First-principles data

Crystal & Symmetry & System & Functional & Calculated direct gap E_g,dir [eV] \\
\hline
InO₃Sc & C2/m & at p = 5 GPa & GLLB-SC & 5.730 \\